Hf6NO (space group P-31c) was studied in r²SCAN+rVV10, where its electronic DOS in a window of about ±0.4 eV centered on the Fermi energy equals 0.480 states/eV per atom.
The neutral Al_As defect in GaAl3As2Sb2 (space group P-4m2) (32-atom supercell, referenced to the pure elements) was studied in vdW-DF-cx (remark: doubtful: it includes the strain energy of another functional's geometry), where its formation energy equals 3.04 eV.
Within DFT-r2SCAN, the neutral Cr_Y defect in Y2Cr2CSi2 (space group C2/m) (supercell of 28 atoms) (remark: doubtful: the cells may be in different spin or electronic states, so their differences needn't come from the stated change) is found to have an electronic DOS in a window of about ±0.4 eV centered on the Fermi energy of 0.441 states/eV per atom.
Within HISS, the (010) surface of K2AgVS4 (space group Fddd) (12.8 Å film) is found to have a calculated lowest direct band-gap energy E_dir of 2.358 eV.
A neutral Ge-on-Ca antisite (8-fold site) in Ca4Ag3Ge (space group R-3m) (32-atom cell) was studied in DFT (LDA), where its electronic DOS in a window of about ±0.4 eV centered on the Fermi energy equals 0.423 states/eV per atom.
NbCu2Al (space group P4/mmm) was studied in PET-OMAD-S (machine-learned potential), where its V/N equals 13.6 Å3/atom.
The neutral Ba_Mg defect in BaMg2InGa (space group I4mm) (25-atom supercell, referenced to the pure elements) was studied in DFT-r2SCAN, where its formation energy equals 1.18 eV.
Within DFT-PBEsol, the neutral Bi_Ca defect in SrCaAgBi (space group F-43m) (32-atom supercell, referenced to the pure elements) is found to have a formation energy of 1.96 eV.
the (110) Ti2MoCu surface (space group P4/mmm) (4.5 Å thick film) was studied in DFT (LDA) (remark: doubtful: it includes the strain energy of another functional's geometry), where its surface energy equals 2.39 J/m^2.
Within DFT (LDA), the (010) CsTlCu2Cl4 surface (space group I222) (7.9 Å thick film) (remark: doubtful: it includes the strain energy of another functional's geometry) is found to have a surface energy of 0.18 J/m^2.
Pb substituting for Ag in BaCaAg2As2 (space group P-3m1) (1 in 8) was studied in DFT-r2SCAN (remark: doubtful: the moment doesn't fit the electron count, so bands are partly filled on this k-mesh), where its cell spin magnetic moment equals 0.748 Bohr magnetons and its highest spin magnetic moment among all atomic sites equals 0.123 Bohr magnetons.
Within DFT-HSE06, the (100) CaAg2Ga2 surface (space group P4/nmm) (4.3 Å thick film) (remark: doubtful) is found to have an electronic DOS in a window of about ±0.2 eV centered on the Fermi energy of 0.527 states/eV per atom.
The neutral Si_i defect in YAg2Si2 (space group I4/mmm) (supercell of 25 atoms) was studied in MS-PBEl, where its electronic DOS in a window of about ±0.4 eV centered on the Fermi energy equals 0.232 states/eV per atom.
the (110) CaIn2SnBi2 surface (space group Pmc21) (4.2 Å thick film) was studied in DFT-r2SCAN, where its ionization potential equals 4.06 eV.
Within MACE-MPA-0 (machine-learned potential), the neutral Ar_i defect in Ba4Cu3O6Se (space group Im-3m) (28-atom supercell, referenced to the pure elements) is found to have a formation energy of 1.49 eV.
Ta6InSn (space group Pm-3) was studied in SevenNet-0 (machine-learned potential), where its V/N equals 19.0 Å3/atom.
Within EAM (force field), the (110) FePt4Pd surface (space group P4/mmm) (5.8 Å thick film) is found to have a surface energy of 2.31 J/m^2.
Within MS1, a freestanding sheet of InSnCrF6 (space group P3) (thickness 1 layer) (remark: doubtful) is found to have a conduction band minimum below the vacuum level of 4.59 eV.
Within DFT-HSE06, the neutral Va_O defect in SrCu7O12 (space group Im-3) (40-atom supercell, referenced to the pure elements) (remark: doubtful: it includes the strain energy of another functional's geometry) is found to have a formation energy of -0.18 eV.
the (001) Au3Ag2Zn2 surface (space group C2/m) (18.9 Å thick film) was studied in DFT-r2SCAN, where its mean nearest-neighbor separation equals 2.683 angstrom, its z_max − z_min of the slab's atomic positions equals 17.65 angstrom and its minimum atomic pair distance r_min equals 2.588 angstrom.
Cr6Rh5Pt (space group Immm) was studied in DFT-PBEsol (remark: doubtful), where its cell parameter a equals 3.703 angstrom, its unit-cell edge length b equals 7.327 angstrom, its c equals 11.16 angstrom, its mass density equals 11.20 g/cm^3, its mean nearest-neighbor separation equals 2.587 angstrom and its minimum atomic pair distance r_min equals 2.578 angstrom.
Within SG4, the (11-20) CdIn4Sb4S surface (space group R3m) (4.5 Å thick film) is found to have an ionization potential of 4.82 eV.
Within DFT-PBEsol, a (11-20) surface slab of LaScP2 (approximately 12 Å thick, indexed in the ordered unit cell, with Lu on the outermost La sites) is found to have a calculated energy band gap of 0.00 eV.
Within DFT-r2SCAN, the (110) WSi surface (space group P4/nmm) (11.2 Å thick film) is found to have a mean nearest-neighbor separation of 2.551 angstrom, a z_max − z_min of the slab's atomic positions of 9.166 angstrom and a minimum atomic pair distance r_min of 2.519 angstrom.
The (110) surface of Ti3Mo2Pt (space group P4/mmm) (4.4 Å film) was studied in HISS, where its electronic DOS in a window of about ±0.2 eV centered on the Fermi energy equals 0.959 states/eV per atom.
The Sb_Sn defect in HgSnAs2 (space group I-42d) (on 1 of 8 sublattice sites) was studied in DFT-PBEsol, where its substitution energy E_sub equals 0.84 eV.
Within DFT-PBEsol, RuCo2NiAl4 (space group P4/mmm) is found to have a calculated energy band gap of 0.00 eV.
Within MS-PBEl, the Ga_Au defect in Hf5Co2Au (space group I4/mcm) (on 1 of 4 sublattice sites) (remark: doubtful: it includes the strain energy of another functional's geometry) is found to have a substitution energy E_sub of 0.53 eV.
TiNbAl6 (space group C2/m) was studied in DFT-PBEsol, where its elastic-constant Debye temperature TD equals 658.7 K.
the (110) Cs2HgF6 surface (space group Fm-3m) (9.6 Å thick film) was studied in DFT-HSE06 (remark: doubtful: it includes the strain energy of another functional's geometry), where its surface energy equals 0.08 J/m^2.
Within DFT-PBEsol, the (11-20) PtPd2Ge4 surface (space group R-3m) (3.9 Å thick film) is found to have a WF of 4.74 eV.
Bi2Sb2STe5 (space group Cm) was studied in r²SCAN+D3(BJ), where its cell parameter a equals 7.406 angstrom, its unit-cell edge length b equals 4.276 angstrom and its c equals 20.45 angstrom.